Simulation summary

| crystal | case | functional | remark | result |
|---|---|---|---|---|
| diffusion of the interstitial H along the coincidence interface of C54 TiSi2(001) with two sheets of graphene | matched at 1:4 surface cells, rotated by 0.1°, graphene strained by -2.8% and -3.4%, with a the shortest axis and c the longest | r2SCAN+rVV10 | the same calculation in r2SCAN missed its lab check; an idealized interface | migration barrier (along [110]) 0.82 eV; migration barrier (in the plane, perpendicular to [110]) 0.82 eV; migration barrier in the easiest direction minus the bulk's 0.42 eV; migration barrier in the easiest direction minus the bulk's, plus the segregation energy -0.33 eV |
| α-cristobalite SiO₂(101) surface with 4.9 single silanol groups/nm² | reaction O-SnBr3* + H2O → O-SnBr2(OH)* + HBr (co-reactant's ligand exchange; following O-H* + SnBr4 → O-SnBr3* + HBr; the grafted Sn is bonded to one O of the surface), periodic cell with a 1.63 nm² cross section | RPBE//r2SCAN+rVV10 | r2SCAN+rVV10 missed its lab check on barriers | activation barrier (from the adsorbed state) 1.05 eV; transition-state energy (relative to the separated reactants) 0.72 eV; reverse barrier (from the adsorbed products) 0.21 eV; overall barrier (largest rise from any state to a later one, desorption included) 1.05 eV |